## amorphous oxide of In and Ga in the atomic ratio 1:1, In atom (bonded to 6 O; 3.53 Å from the defect) (the higher in shift of 2 such) at interstitial H (charge -1; as H on metal; nearest metals Ga at 1.6 Å, In at 1.8 Å, Ga at 3.3 Å, In at 3.3 Å and In at 3.5 Å)
r2SCAN meta-GGA results
remark: not checked against measurements; a learned potential made the glass; usually not the lowest form at this charge; includes a lasting rearrangement of the glass; without the cell's charged background, about 0.2 eV higher per unit of positive charge; with the core hole its sign may differ
In 1s binding energy shift without final-state effects, relative to the In average in the defect-free film: -0.12 eV
initial-state In 1s core-level shift (CLS) from the same atom's binding energy in the pristine structure: -0.01 eV

## cuprostibite (dicopper antimonide), (110)-oriented single crystal, current direction [1-10], completely diffuse boundary scattering at the surfaces
r²SCAN + a Boltzmann size-effect model results
remark: not checked against measurements; its bulk resistivity comes from a calculation that missed its lab check
295 K resistivity of a square nanowire, 5 nm × 5 nm cross-section: 27.9 uOhm cm
295 K resistivity of a square nanowire, 10 nm × 10 nm cross-section: 18.1 uOhm cm
295 K resistivity of a square nanowire, 20 nm × 20 nm cross-section: 13.2 uOhm cm

## MoF6/m-HfO2(-111) adsorption system, fluorinated surface with 18.3 fluorine atoms/nm², non-dissociative adsorption, θ = 0.76 nm⁻²
rev-vdW-DF2//r²SCAN+rVV10 results
remark: not checked against measurements; the surface is metastable, as it has a lower form; a bond of the surface opens
adsorption energy, negative when adsorption is favourable: -0.28 eV

## clean NiAl(110) surface, Br atom (bonded to Al and 2 Ni of the surface; one of 2 alike) of reacted Br2 (split into 2 × Br (on Al and Ni)), adsorption density 1.08 nm⁻²
r²SCAN on r²SCAN+rVV10 geometries results
remark: other products may be lower
ground-state Bader charge of Br: -0.60 e
Bader charge of Br with the core hole (hole charge included): -0.09 e
adsorbate's uptake of Bader electrons in response to core ionisation (overstates the charge transfer): 0.51

## adsorbate-free W (110) facet, surface W atom (bonded to H and 10 W, and to S of the adsorbate; level with the adsorbate-free surface's top heavy atom) beside reacted BuSH (split into C4H9S (on W) and H (on W)), adsorption density 0.88 nm⁻²
r²SCAN+rVV10 results
remark: other products may be lower
r(W-H): 1.99 Å
minimum W–W bond length: 2.73 Å
upper end of the W–W bond-length range: 3.24 Å
tungsten–sulfur bond distance to the adsorbate: 2.40 Å

## Si vacancy on the Si/Y-terminated (001) surface of CrB-type YSi, unreconstructed
RPBE results
remark: the same calculation in r2SCAN missed its lab check on pure metals' adatoms; this ideal face wouldn't be stable in equilibrium
migration barrier along [100]: 1.34 eV
diffusion activation energy Q = E_f + E_m along [100], stoichiometric crystal at 300 °C: 2.26 eV
migration energy barrier transverse to [100]: 2.20 eV
effective diffusion barrier across [100], formation energy plus migration barrier, stoichiometric crystal at 300 °C: 3.12 eV

## amorphous In-Ga-Zn oxide (In:Ga:Zn = 10:1:1), O atom (neighbours In at 2.08 Å (which has 5 O), In at 2.20 Å (5 O), In at 2.27 Å (6 O)), defect-free, quenched sample 1
r²SCAN ΔSCF results
remark: not checked against measurements; a learned potential made the glass
O 1s XPS binding energy shift vs. the mean over O atoms in the defect-free film: -0.18 eV

## gas-phase reaction AlH(CH3)2 → Al(CH3) + CH4
PBE0-D3(BJ) results
remark: the same calculation in ωB97M-V missed its lab check on main-group barriers
single-step activation enthalpy at 298 K: 294.0 kJ mol⁻¹
ΔS‡(298 K, 1 bar), single step: -3 J/(mol K)

## tetragonal (P42/nmc) HfO2 doped with 6.25 at.% Si (cation basis), polar-phase (111) in-plane lattice, ε_∥ = -1%, this phase in its lowest-energy epitaxial orientation, single quasirandom Hf30Si2O64 supercell
DFT (PBEsol) results
remark: not checked against measurements; the tetragonal cell is distorted, and is tetragonal only on average
smallest pseudocubic lattice constant: 5.039 Å
second-longest pseudocubic lattice parameter: 5.072 Å
longest pseudocubic axis: 5.202 Å

## amorphous SiO2 (densified), one HF molecule, single-cell bottleneck in a ring containing 10 silicon and 10 oxygen atoms, center-to-nearest-atom distance 2.1 Å in the pristine glass, closest approach 1.61 Å between H and O
r²SCAN+rVV10 results
remark: not checked against measurements; the glass is a bond-switching model
percolation barrier for permeation through the glass, measured from the free gas: 0.25 eV
E_a for diffusion (highest transition state on the easiest route through the glass vs. the most stable site): 0.77 eV
ZPE-corrected minus uncorrected permeation barrier: 0.08 eV

## *CH2NC → *CHNC + *H over Co(0001)
harmonic transition-state theory on rev-vdW-DF2 results
remark: this method missed its lab check on barriers
log10(k_f/s⁻¹) at 200 °C: 9.4
log10(k_f/s⁻¹) at 300 °C: 10.0
log10(k_f/s⁻¹) at 400 °C: 10.4
300 °C reverse rate constant per site at unit coverages, log10(k/s⁻¹): 9.2

## Ge(100)-(2×1) with one OH and one H on each dimer (OH all on the same side of the row) and adsorbed NH3, non-dissociative adsorption, θ = 0.78 nm⁻²
RPBE-D3//r²SCAN+rVV10 results
remark: not checked against measurements
adsorption energy, negative when adsorption is favourable: -0.62 eV

## H2(a) + F(a) → HF(a) + H(a) on Mo(110)
harmonic transition-state theory on r²SCAN+rVV10//rev-vdW-DF2 results
remark: the same calculation in rev-vdW-DF2 missed its lab check on barriers; probably too high; only an estimate, as no saddle converged
log10 of the forward reaction rate per site in s⁻¹ at unit coverages and 200 °C: 5.1
log10 of the forward reaction rate per site in s⁻¹ at unit coverages and 300 °C: 6.7
log10 of the forward reaction rate per site in s⁻¹ at unit coverages and 400 °C: 7.8
300 °C reverse rate constant per site at unit coverages, log10(k/s⁻¹): 12.9

## process CH2FCHF2(g) + e⁻ → CHF2CHF(g) + H⁺(g) + 2e⁻, parent molecule: 1,1,2-trifluoroethane
ωB97M-V//ωB97X-D3(BJ) results
thermochemical threshold at 0 K: 17.72 eV

## the gas-phase dissociation HfO(OH)2 → HfO(OH) + OH
r²SCAN-D4//ωB97X-D3(BJ) results
remark: not checked against measurements
BDE at 0 K: 5.03 eV

## an isolated pair of neutral B and Re atoms, lowest electronic state found, head-on collision, by centre-of-mass energy
scalar-relativistic r²SCAN results
remark: not checked against measurements; lacks spin-orbit coupling, which matters here
turning-point distance for a collision energy of 1 eV: 1.400 Å
turning-point distance for a collision energy of 3 eV: 1.345 Å
turning-point distance for a collision energy of 10 eV: 1.221 Å
turning-point distance for a collision energy of 30 eV: 1.048 Å
turning-point distance for a collision energy of 100 eV: 0.820 Å
turning-point distance for a collision energy of 300 eV: 0.615 Å

## (0001) surface of ruthenium with one adatom, reaction Ru(HCOO)* → Ru(HCOO)(g) at the added Ru atom (originally bonded to 3 Ru), surface unit cell of 1.57 nm²
rev-vdW-DF2//r²SCAN+rVV10 results
remark: not checked against measurements; its electronic state is in doubt
ΔE_des of the etch product: 5.69 eV

## the gas-phase ion-pair formation e⁻ + Mo(EtCp)(CO)2(NO) → Mo(EtCp)(CO)(NO)⁻ + CO⁺ + e⁻
r²SCAN-D4//ωB97X-D3(BJ) results
remark: not checked against measurements
thermochemical threshold at 0 K: 14.75 eV

## rhodium aluminide (RhAl) in #221, interstitial Al
r2SCAN meta-GGA results
remark: not checked against measurements; a lower path may exist
volume of migration: 0.3 Å³
ν_0 (Vineyard): 4.6 THz
magnitude of the imaginary frequency at the saddle point: 2.2 THz

## Cl-decorated O vacancy near the interface of amorphous Al2O3 on amorphous InGaZnO4, 1.2 Å from interface 1 on the amorphous Al2O3 side
HSE06 hybrid DFT results
remark: one site in one model; includes a wider rearrangement of the stack; a lower structure may be missing; not checked against measurements
reaction energy of passivation with Cl2 as the atomic reservoir, E_F at midgap of amorphous InGaZnO4 (negative if exothermic): 0.24 eV
DFT reaction energy of HCl passivation with 1/2 H2 by-product, E_F at mid-gap in amorphous InGaZnO4 (negative values exothermic): 1.22 eV

## rutile germanium(IV) oxide, As at the Ge position, global-minimum configuration found for each charge state
DD-r²SCAN results
remark: not checked against measurements
E(1+/1-) - E_VBM: 4.58 eV
linear pressure coefficient of ε(+1/-1) − E_VBM: 36 meV/GPa
pressure coefficient of the (+1/-1) transition level relative to the conduction band, as depth below the CBM: 16 meV/GPa

## diamond cubic Si in Fd-3m, S on Si's site next to interstitial O, charge +1, C1 symmetry
HSE06 at r²SCAN's lattice results
average O–Si bond length (2 bonds of the defect O, 64-site supercell, single k-point): 1.616 Å
average S–Si bond length (2 bonds of the defect S, 64-site supercell, single k-point): 2.275 Å

## 4H-carborundum in #186, S at the Si position, 4H host, defect of charge 0 at the Si site having 4 C atoms between 1.88 and 1.89 Å away
r2SCAN meta-GGA results
remark: such values missed their lab check
average change in carbon 1s binding energy from its perfect-crystal value for 3 atoms 1.8 Å from the defect center (initial-state approximation): 1.44 eV
ΔE_B(C 1s) w.r.t. perfect bulk (initial-state approx., 1 atom, 2.5 Å from defect center): -1.69 eV
silicon 2p initial-state core-level shift (CLS) in binding energy with respect to the pristine crystal, for the one atom with the lower value among 2 inequivalent types 2.9 Å from the center of the defect: -0.01 eV
initial-state Si 2p core-level binding energy shift relative to the pristine crystal, averaged over 2 atoms at 2.9 Å from the defect center (higher value of 2 inequivalent site types at that distance): 0.06 eV
average change in silicon 2p binding energy from its perfect-crystal value for 6 atoms 3.1 Å from the defect center (initial-state approximation): 0.25 eV
ΔE_B(C 1s) w.r.t. perfect bulk (initial-state approx., 1 atom, 3.2 Å from defect center): 0.02 eV

## gold dialuminide (AuAl2) in #225, Cl interstitial, most stable site, Cl next to 4 Al and 1 Au, host Au displaced off the lattice sites, Cl taken from Cl2 gas
r2SCAN meta-GGA results
remark: not checked against measurements
heat of solution without zero-point correction: 2.24 eV
zero-point-corrected energy of solution ΔE_sol: 2.25 eV